Computed values

Task: estimate the DFT-HSE06 result for a neutral H interstitial in Mn2FePdNi8 (Amm2) (24-atom cell, from the pure elements) (remark: doubtful: it includes the strain energy of another functional's geometry).
Answer: formation enthalpy 0.13 eV

Task: estimate the r2SCAN+SOC result for a neutral Al vacancy in LuAlSi (Cmcm) (36-atom cell, from the pure elements) (remark: doubtful: it includes the strain energy of another functional's geometry).
Answer: formation enthalpy 1.69 eV

Q: What does PET-OMat-S (machine-learned potential) give for Ba₂UNiO₆ (Fm3̄m, No. 225)?
A: The volume per atom is 15.0 Å³/atom.

Q: What does MACE-MPA-0+D3(BJ) (machine-learned potential) give for In₂Al₂Se₃Te (Pm, No. 6)?
A: The formation energy from the elements is -0.50 eV/atom.

Q: What does DFT-r2SCAN give for a neutral vacancy on the uranium sublattice (V_{U}) in UFe₃B₂ (P6/mmm, No. 191) (36-atom cell) (remark: doubtful: the cells may be in different spin or electronic states, so their differences needn't come from the stated change)?
A: The DOS within ~0.4 eV of EF is 0.667 states/eV per atom.

Q: What does DFT (LDA) give for a neutral vacancy on the fluorine sublattice (V_{F}) in K₂AgCuF₆ (I4/mmm, No. 139) (30-atom cell, from the pure elements) (remark: doubtful: it includes the strain energy of another functional's geometry)?
A: The formation enthalpy is 3.07 eV.

Q: What does DFT-PBEsol give for In₁₀AlGaP₁₂ (Cm, No. 8)?
A: The formation energy from the elements is -0.24 eV/atom.

Task: estimate the PET-OMat-S (machine-learned potential) result for a zinc substitutional on indium (Zn_{In}) in Pd₄In₃ (R3̄, No. 148) (1 in 12).
Answer: substitutional energy -0.05 eV

Task: estimate the HSE12+SOC result for BaAuSn₃ (I4mm, No. 107).
Answer: computed band gap Eg 0.00 eV

Q: What does DFT (LDA) give for a neutral Te vacancy (site 2 of 3) in WMo2Te6 (P-6m2) (36-atom cell, from the pure elements) (remark: doubtful: it includes the strain energy of another functional's geometry)?
A: The formation enthalpy is 3.22 eV.

Task: estimate the DFT-r2SCAN result for Na₂RhF₆ (P3̄1m, No. 162).
Answer: maximum site-projected spin moment 0.738 μ_B

Q: What does DFT-r2SCAN give for the (110) face of Nb₃Rh (Fm3̄m, No. 225) (9.0 Å film)?
A: The E_vac − EF is 4.51 eV.